Computed values

* SnGeSeTe, 2D slab, uniaxially strained by +3% along a shortest lattice vector, transverse dimensions unchanged: DFT-LDA (remark: doubtful) CBM depth below vacuum 4.36 eV
* WSTe, sheet: DFT (PBEsol) (remark: doubtful) CBM depth below vacuum 3.91 eV
* cobalt chloride (CoCl2), 2D slab, isotropic in-plane strain of +1.2%: HSE06 hybrid DFT CBM depth below vacuum 4.05 eV
* molybdenum ditelluride (MoTe2), 2D slab: PBE0@PBE CBM depth below vacuum 3.02 eV
* Hf2Zr2Se3S5, 2D slab, isotropic in-plane strain of -1.5%: DFT (PBE) CBM depth below vacuum 5.26 eV
* Sn2Ge2SSe3, 2D slab: rVV10 (remark: doubtful) CBM depth below vacuum 3.37 eV
* Zr2SnPtS8, 2D slab, using the Zr2SnPtSe8 cell parameters: DFT-LDA CBM depth below vacuum 5.77 eV
* ordered W0.5Mo0.5Se2, 2D slab: DFT-LDA CBM depth below vacuum 3.90 eV
* MoSSe, 2D slab, isotropic in-plane strain of +1%: PBE+SOC (remark: doubtful) CBM depth below vacuum 3.74 eV
* TlGaSSe, 2D slab: DFT (PBE) (remark: doubtful) CBM depth below vacuum 5.26 eV
* vanadium pentoxide (V2O5), 2D slab, isotropic in-plane strain of +0.75%: PBEsol+U CBM depth below vacuum 6.74 eV
* ZnS, sheet: LAK CBM depth below vacuum 3.00 eV